DFT results

We ran r²SCAN on the point defect Cr_Mn in RaMn2O3 (C2/m) (1 in every 12 substituted) and found that its computed largest spacing between adjacent energy levels near the Fermi level is 0.999 eV and its computed E_gap (HOMO-LUMO) is 0.999 eV.

We ran HSE on InGa3Al4As8 (C2) and found that its mean bond length at the As site for 4-fold coordination is 2.482 Å.